First-principles data

Calculations on YRh3Sn2 (P6mm) with HSE06 yield a DOS near EF (about ±0.2 eV) of 0.200 states/eV per atom.
Calculations on RbTcF6 (Fm-3m) (+3% (110) biaxial strain, out-of-plane dimension fixed) with WC (remark: doubtful: the average over energy may be far from the value at the Fermi level itself, and can even change the other way) yield a DOS near EF (about ±0.2 eV) of 2.093 states/eV per atom.